DFT (PBEsol) predicts that cubic copper(II) selenide [F$\bar{4}$3m] has a density of states N(E) averaged over approximately E$_F$ ± 0.2 eV of 0.777 states/eV per atom, an average Fermi velocity of 5.471 10⁵ m/s and a total-energy difference E − E_P63/mmc of -1.49 meV atom⁻¹.

DFT (r2SCAN) predicts that trigonal GaAl$_2$B$_3$Sb$_6$ [P3m1] has a unit-cell edge length a of 4.002 Å, a unit-cell parameter c of 20.30 Å, a ρ of 5.229 g/cm3 and a ⟨d$_{NN}$⟩ of 2.407 Å.